First-principles data

According to DFT-HSE06, Ag$_{2}$ZnSe$_{4}$ [I4$_{1}$/a] has a calculated band gap of 0.00 eV.

According to DFT-HSE06, ordered AlAs$_{0.2}$Sb$_{0.8}$ [I-4] has a calculated band gap of 1.81 eV.

According to M08-SO, Hf$_{2}$ZrSnSe$_{8}$ [P3m1] (+1.2% [11-20]/[0001] shear strain) has a calculated band gap of 2.92 eV.

According to SCAN+rVV10, TiGeO$_{4}$ [I-4m2] ((001)-plane biaxial strain: -1%) has a calculated band gap of 2.93 eV.